DFT results

[DFT (LDA)] alpha-cristobalite SiO2 (space group P41212): energy relative to the C2221 structure = -8.27 meV/atom
[DFT-PBE] hexagonal stannic oxide (space group P6₂22, hexagonal): energy relative to the C2221 structure = 29.93 meV/atom